DFT results

Within r2SCAN on r2SCAN+rVV10 geometries, one NH3 molecule in GeS2 in non-crystalline form (remark: not checked against measurements; a learned potential made the glass) is found to have a binding energy at the deepest site in the host (free gas as zero, negative if bound, median across 5 cells) of -1.04 eV.

One Xe atom in amorphous SiO2 of ordinary density, built by bond switching was studied in r2SCAN+rVV10 (remark: not checked against measurements; the glass is a bond-switching model), where its binding energy at the deepest site in the host (free gas as zero, negative if bound, median across 5 cells) equals -0.27 eV and its solution energy E_sol including ZPE at the lowest-energy site (vs. the free gas, negative = bound, median of 5 cells) equals -0.26 eV.